Compound, Space group, observed, Method, Remark, E_f [eV/atom]
VAg3, Pm-3m, -, DFT-LDA, -, 0.40
W2Ti2S7Se, Pm, -, PBE+D3(BJ), -, -1.02
LiCoAl2, Fm-3m, -, MACE-MPA-0 (machine-learned potential), -, -0.40
Al2Si2Y, "P-3m1, trigonal", -, PET-OMat-S (machine-learned potential), -, -0.37
GeBiSbS4, I-4m2, -, PET-OMAD-S (machine-learned potential), -, -0.23
palladium silicide, "P63/mmc, hexagonal", "Pd2Si (P-62m): formation enthalpy = -240 kJ/mol, or -0.828 eV/atom (298 K)", DFT (PBE), -, -0.50
LiNa5Se6, "P-62m, hexagonal", -, DFT-LDA, doubtful: it includes the strain energy of another functional's geometry, -0.84
AuBiSSe, "R3m, rhombohedral", -, PBE+D4, doubtful: it includes the strain energy of another functional's geometry, -0.02